First-principles data

- Ti3NiSi4 in Pm, +2.25% biaxial strain in the (001) plane, other dimensions held: DFT-PBEsol mean distance to the nearest neighbour 2.468 Å, shortest distance from Ni to its first shell of neighbours 2.308 Å, longest distance from Ni to its first shell of neighbours 2.894 Å
- GaAl₁₁ in Amm2, +2.25% [010]/[001] shear strain: DFT-PBEsol mean distance to the nearest neighbour 2.797 Å, shortest distance from Al to its first shell of neighbours 2.793 Å, longest distance from Al to its first shell of neighbours 2.882 Å
- KMoAl₂F₆ in Fm3̄m, constrained to the KMoTl₂F₆ lattice: DFT-PBE mean distance to the nearest neighbour 2.350 Å, mean distance from the Al site to its 12 nearest neighbours 3.261 Å
- PtPdAu6 in P4/mmm, +2.4% biaxial strain in the (001) plane, other dimensions held: DFT-PBE mean distance to the nearest neighbour 2.932 Å, shortest distance from Pt to its first shell of neighbours 2.932 Å, longest distance from Pt to its first shell of neighbours 2.978 Å
- PdNiGeSi in P4mm, (100) in-plane biaxial strain of +1.6%, no out-of-plane cell relaxation: DFT-PBEsol mean distance to the nearest neighbour 2.395 Å, shortest distance from Ge to its first shell of neighbours 2.388 Å, longest distance from Ge to its first shell of neighbours 2.849 Å
- ScAlN2 in P-3m1, +1.5% biaxial strain in the (0001) plane, other dimensions held: DFT-PBEsol mean distance to the nearest neighbour 2.148 Å, shortest distance from N to its first shell of neighbours 2.098 Å, longest distance from N to its first shell of neighbours 2.208 Å
- Li2TaNbO6 in R3, +3% biaxial strain in the (0001) plane, other dimensions held: DFT-PBE mean distance to the nearest neighbour 1.971 Å, shortest distance from Nb to its first shell of neighbours 1.902 Å, longest distance from Nb to its first shell of neighbours 2.155 Å
- marcasite-type osmium diantimonide, uniaxially strained by +2% along [100], zero transverse strain: DFT (r2SCAN) mean distance to the nearest neighbour 2.660 Å, shortest distance from Sb to its first shell of neighbours 2.660 Å, longest distance from Sb to its first shell of neighbours 3.242 Å
- PbCdS₂ in P3m1, constrained to the PbZnS₂ lattice: rev-vdW-DF2 mean distance to the nearest neighbour 2.618 Å, mean distance from the Cd site to its first shell of neighbours 2.553 Å
- hexagonal BaTiO3 in P63/mmc, +2.25% shear strain between [0001] and [1-100]: DFT-PBE mean distance to the nearest neighbour 2.143 Å, shortest distance from Ba to its first shell of neighbours 2.794 Å, longest distance from Ba to its first shell of neighbours 3.037 Å
- Co₂SbAsS₂ in P2₁, (001) in-plane biaxial strain of +1.6%, no out-of-plane cell relaxation: DFT-PBE mean distance to the nearest neighbour 2.358 Å, shortest distance from As to its first shell of neighbours 2.401 Å, longest distance from As to its first shell of neighbours 2.444 Å
- Pb₂InNbO₆ (lead indium niobate) in Amm2, (100) in-plane biaxial strain of +2%, no out-of-plane cell relaxation: DFT-PBE mean distance to the nearest neighbour 2.055 Å, shortest distance from O to its first shell of neighbours 1.840 Å, longest distance from O to its first shell of neighbours 2.717 Å
- Ba₂TiTe₄ in I4/mmm, constrained to the Ba₂ZrTe₄ lattice: DFT-PBEsol mean distance to the nearest neighbour 2.963 Å, mean distance from the Ti site to its 6 nearest neighbours 2.774 Å
- Ta₃Mo₃ZnGe in R3, uniaxially strained by +2.4% along [0001], zero transverse strain: DFT-PBE mean distance to the nearest neighbour 2.603 Å, shortest distance from Mo to its first shell of neighbours 2.528 Å, longest distance from Mo to its first shell of neighbours 3.164 Å
- KNaNb₂O₆ (potassium sodium niobate) in R3m, +3.6% [0001]/[11̄00] shear strain: DFT-PBE mean distance to the nearest neighbour 2.026 Å, shortest distance from Na to its first shell of neighbours 2.532 Å, longest distance from Na to its first shell of neighbours 2.585 Å
- quartz-type aluminum arsenate, constrained to the AlPO₄ lattice: DFT (r2SCAN) mean distance to the nearest neighbour 1.690 Å, mean distance from the As site to its 4 nearest neighbours 1.681 Å
- ZrTi₃O₈ in Cm, (100) in-plane biaxial strain of +2.4%, no out-of-plane cell relaxation: DFT-PBE mean distance to the nearest neighbour 1.901 Å, shortest distance from O to its first shell of neighbours 1.784 Å, longest distance from O to its first shell of neighbours 2.303 Å
- In3GaP4 in I-42m, on the lattice of In3GaSe4: DFT (r2SCAN) mean distance to the nearest neighbour 2.649 Å, mean distance from the P site to its 2 nearest neighbours 2.519 Å
- MnFePtNi₉ in P3m1, (0001) in-plane biaxial strain of -2.4%, no out-of-plane cell relaxation: DFT-PBEsol mean distance to the nearest neighbour 2.427 Å, shortest distance from Ni to its first shell of neighbours 2.415 Å, longest distance from Ni to its first shell of neighbours 2.524 Å
- WPH in P6̄m2, constrained to the WPF lattice: rev-vdW-DF2 mean distance to the nearest neighbour 2.261 Å, mean distance from the H site to its 3 nearest neighbours 1.989 Å
- CuSnO₂ in P4mm, (001) in-plane biaxial strain of +3%, no out-of-plane cell relaxation: rev-vdW-DF2 mean distance to the nearest neighbour 2.072 Å, shortest distance from Cu to its first shell of neighbours 2.003 Å, longest distance from Cu to its first shell of neighbours 2.003 Å
- Pb2SbBr in P4/mmm, on the lattice of Pb2SbCl: DFT-PBE mean distance to the nearest neighbour 3.129 Å, mean distance from the Br site to its 6 nearest neighbours 3.192 Å
- BN in P-6m2, +3% biaxial strain in the (0001) plane, other dimensions held: rev-vdW-DF2 mean distance to the nearest neighbour 1.493 Å, shortest distance from N to its first shell of neighbours 1.493 Å, longest distance from N to its first shell of neighbours 1.493 Å
- TiTa2NbC4 in C2/m, +2% uniaxial strain along [100], other dimensions held: DFT (r2SCAN) mean distance to the nearest neighbour 2.211 Å, shortest distance from C to its first shell of neighbours 2.199 Å, longest distance from C to its first shell of neighbours 2.256 Å